First-principles data

With r²SCAN, we obtain for the (1 1 1) facet of diamond (C) (8.2 Å slab, dangling bonds saturated with H) a surface energy referenced to the bulk and molecular H$_{2}$ of -0.948 J m⁻².